Computed values

Task: estimate the DFT (r2SCAN) result for a free-standing 2.97 nm thick (111) film of OsSi in Pm-3m (35 atomic layers, symmetric Si termination) (remark: not checked against measurements).
Answer: E − E_bulk per atom (0 K, μ of excess atoms set to that of diamond-cubic Si) 0.078 eV/atom and E_excess/A_nominal at 0 K (surplus atoms vs. diamond Si) 1.46 J/m2

Task: estimate the PBEsol on rescaled r2SCAN geometries result for a free-standing 1.27 nm thick (101) film of Os2Al3 in I4/mmm (21 atomic layers, symmetric Al termination, as-cut d_12 = 0.59 Å to the subsurface Al layer) (remark: not checked against measurements).
Answer: energy ΔE above the bulk crystal at T = 0 K with Al metal as the reservoir for atoms in excess of stoichiometry 0.255 eV/atom and E_excess/A_nominal at 0 K (surplus atoms vs. metallic Al) 1.91 J/m2

Task: estimate the PBEsol on rescaled r2SCAN geometries result for a free-standing 2.25 nm thick (010) film of TiSi2 in Cmcm (16 atomic layers, Si termination top and bottom, bulk-truncated d_12(Si–Ti) = 1.99 Å) (remark: not checked against measurements).
Answer: E − E_bulk per atom (0 K, μ of excess atoms set to that of diamond-cubic Si) 0.133 eV/atom and E_excess/A_nominal at 0 K (surplus atoms vs. diamond Si) 1.72 J/m2

Q: What does RPBE on rescaled r2SCAN geometries give for a free-standing 0.59 nm diameter [2-1-10] nanowire of TaSi2 in P6222 (9 atoms per repeat, as Ta3Si6) (remark: not checked against measurements; partly reconstructed from the ideal cut)?
A: The excess energy with respect to bulk at 0 K is 1.160 eV/atom and the energy relative to bulk, normalised to the nominal surface area (T = 0 K) is 1.86 J/m2.

Task: estimate the PBEsol on rescaled r2SCAN geometries result for a free-standing 2.9 nm thick (100) film of TaC in Fm-3m (13-atomic-layer-thick film) (remark: not checked against measurements).
Answer: excess energy with respect to bulk at 0 K 0.086 eV/atom and energy relative to bulk, normalised to the nominal surface area (T = 0 K) 1.81 J/m2

Q: What does PBEsol on rescaled r2SCAN geometries give for a free-standing 1.05 nm diameter [010] nanowire of IrSi in Pnma (20 atoms per repeat, as Ir10Si10) (remark: not checked against measurements)?
A: The excess energy with respect to bulk at 0 K is 0.913 eV/atom and the energy relative to bulk, normalised to the nominal surface area (T = 0 K) is 2.73 J/m2.

Q: What does DFT (r2SCAN) give for a free-standing 0.48 nm diameter [10-10] nanowire of Cu2Al3 in P-3m1 (modeled as a periodic Al5Cu4 cell of 9 atoms) (remark: not checked against measurements; partly reconstructed from the ideal cut)?
A: The energy ΔE above the bulk crystal at T = 0 K with Cu metal as the reservoir for atoms in excess of stoichiometry is 1.143 eV/atom and the E_excess/A_nominal at 0 K (surplus atoms vs. metallic Cu) is 1.53 J/m2.

Task: estimate the DFT (r2SCAN) result for a free-standing 1.54 nm diameter [110] nanowire of Nb in Im-3m (48 atoms per unit cell) (remark: not checked against measurements; magnetic here, unlike the bulk, perhaps spuriously).
Answer: excess energy with respect to bulk at 0 K 0.730 eV/atom and energy relative to bulk, normalised to the nominal surface area (T = 0 K) 2.46 J/m2

Q: What does RPBE on rescaled r2SCAN geometries give for a free-standing 0.86 nm thick (010) film of PdSi in Pnma (5-atomic-layer-thick film) (remark: not checked against measurements)?
A: The excess energy with respect to bulk at 0 K is 0.250 eV/atom and the energy relative to bulk, normalised to the nominal surface area (T = 0 K) is 1.14 J/m2.

Q: What does PBEsol on rescaled r2SCAN geometries give for a free-standing 1.99 nm thick (001) film of Al3Hf in I4/mmm (D022-ordered, 9-monolayer slab, Al termination at both surfaces) (remark: not checked against measurements)?
A: The energy ΔE above the bulk crystal at T = 0 K with Al metal as the reservoir for atoms in excess of stoichiometry is 0.145 eV/atom and the E_excess/A_nominal at 0 K (surplus atoms vs. metallic Al) is 1.37 J/m2.

Task: estimate the RPBE on rescaled r2SCAN geometries result for a free-standing 1.1 nm thick (100) film of AuAl2 in Fm-3m (7 atomic layers, both faces Al-terminated) (remark: not checked against measurements).
Answer: energy ΔE above the bulk crystal at T = 0 K with Al metal as the reservoir for atoms in excess of stoichiometry 0.289 eV/atom and E_excess/A_nominal at 0 K (surplus atoms vs. metallic Al) 1.37 J/m2

Q: What does DFT (r2SCAN) give for a free-standing 0.49 nm thick (0001) film of Ta2N in P-3m1 (3 atomic layers, both faces Ta-terminated and cut 1.26 Å above the next N layer) (remark: not checked against measurements)?
A: The excess energy with respect to bulk at 0 K is 1.082 eV/atom and the energy relative to bulk, normalised to the nominal surface area (T = 0 K) is 3.18 J/m2.

Task: estimate the PBEsol on rescaled r2SCAN geometries result for a free-standing 5 nm thick (111) film of Au in Fm-3m (21-atomic-layer-thick film) (remark: not checked against measurements).
Answer: excess energy with respect to bulk at 0 K 0.042 eV/atom and energy relative to bulk, normalised to the nominal surface area (T = 0 K) 0.98 J/m2

Q: What does PBEsol on rescaled r2SCAN geometries give for a free-standing 0.47 nm diameter [100] nanowire of Cu3Al in Pmmn (6 atoms per axial period (Al2Cu4), setting with b longer than a) (remark: not checked against measurements)?
A: The energy ΔE above the bulk crystal at T = 0 K with Al metal as the reservoir for atoms in excess of stoichiometry is 1.187 eV/atom and the E_excess/A_nominal at 0 K (surplus atoms vs. metallic Al) is 1.86 J/m2.

Q: What does DFT (r2SCAN) give for a free-standing 0.47 nm diameter [100] nanowire of PtAl2 in Fm-3m (modeled as a periodic Al4Pt2 cell of 6 atoms) (remark: not checked against measurements)?
A: The excess energy with respect to bulk at 0 K is 1.551 eV/atom and the energy relative to bulk, normalised to the nominal surface area (T = 0 K) is 1.71 J/m2.